Calculated properties

RuBiO4 in P2_1/c, #14 / PBEsol+DMFT / largest lasting moment of a d shell in the paramagnet: 1.097 μB / largest instantaneous moment of a d shell: 1.938 μB / mass enhancement of the quasiparticles: 2.166
K2CuBr3 in Pnma, neutral K vacancy (7-fold site), 48-atom cell, from the pure elements / r2SCAN / formation energy: 3.49 eV
MgLa2N2 in I4/mmm, (101) surface, 10.8 Å film / HSE06 (remark: doubtful: it includes the strain energy of another functional's geometry) / surface energy: 1.08 J/m²
SrCuAs, (11-20)-oriented slab, ca. 8 Å thick, in the ordered crystal's own setting / r2SCAN / electron affinity: 2.80 eV
Sr2As in I4/mmm, #139 / r2SCAN / formation energy: -1.06 eV per atom
MgZn4S4Te in R3m, (11-20) surface, 5.9 Å film / r²SCAN+rVV10+SOC (remark: doubtful: it includes the strain energy of another functional's geometry) / surface energy: 0.56 J/m²
BaSrInGaO5 in Cm, #8 / r2SCAN (remark: doubtful: it includes the strain energy of another functional's geometry) / energy of mixing from Ba2InGaO5 and Sr2InGaO5 in the Ima2 structure: 11.91 meV/atom
Ge5SSe3Te in R3m, #160, gallium-on-germanium substitution (GaGe) (next to 3 S), 1 out of 20 / PET-MAD-S 1.6 (machine-learned potential) / substitution energy: -0.58 eV
Rb2InGaAs2O in Cm, #8 / LDA (remark: doubtful) / hole mass (harmonic mean over directions): 0.297 m_e
PdNiSi2 in P2_1/m, #11 / WC / density of states within about 0.4 eV of the Fermi level: 0.312 states/eV per atom
ZnInNO (100) surface in Pca2_1, #29, 11.7 Å thin film / HISS / ionization energy: 6.32 eV
Ca3MgPd8 in R3m, #160, cadmium-on-calcium substitution (CdCa) (next to 3 Ca, 1 Mg and 12 Pd), 1 out of 12 / mBEEF (remark: doubtful: it includes the strain energy of another functional's geometry) / substitution energy: 1.44 eV
Nb5GaSn2 in C2/c / HSE06 / density of states within about 0.4 eV of the Fermi level: 0.477 states/eV per atom
Pb4SSe2Te in P4/mmm, #123 / PET-MAD-S 1.6 (machine-learned potential) / volume: 30.4 Å³ per atom
LiCaUF8 in I-4, #82, tungsten-on-uranium substitution (WU), 1 out of 4 / r2SCAN / substitution energy: 5.69 eV
HfIrCoAl (110) surface in F-43m, #216, 6.5 Å thin film / PBEsol+DMFT / largest lasting moment of a d shell in the paramagnet: 0.380 μB / largest instantaneous moment of a d shell: 1.473 μB / mass enhancement of the quasiparticles: 1.322
Ba2In (100) surface in Pnma, #62, 15.7 Å thin film / PET-OMat-S (machine-learned potential) / surface energy: 0.33 J/m²
CoAl5 in P-3m1, #164, gallium-on-aluminum substitution (GaAl) (site 2 of 3), 1 out of 20 / PBEsol / lattice constant a: 2.795 Å / lattice constant c: 13.09 Å / mean distance from the doped site to its 3 nearest neighbours: 2.443 Å / change in volume per atom: 0.085 %
Lu2PbCl2 in R-3m, #166 / vdW-DF-cx (remark: doubtful: it includes the strain energy of another functional's geometry) / formation energy: -1.42 eV per atom
TiGaF6 in R-3, #148 / HSE06 / largest spin moment on one atom: 0.911 μB
Ta2W4Mo in R-3m, #166, rhenium-on-tungsten substitution (ReW) (next to 3 Mo, 4 Ta and 7 W), 1 out of 16 / r2SCAN / density of states within about 0.4 eV of the Fermi level: 0.374 states/eV per atom
TiCoAl in P63/mmc, (10-10) surface, 10.8 Å film / vdW-DF2 / density of states within about 0.2 eV of the Fermi level: 0.541 states/eV per atom
CoNiGe4 in Fmmm, #69 / r²SCAN+rVV10 / density of states within about 0.4 eV of the Fermi level: 0.358 states/eV per atom
AgHg2InTe4 in I-42m, Sb substituting for Te, 1 in 16 / MACE-MPA-0+D3(BJ) (machine-learned potential) / substitution energy: 0.66 eV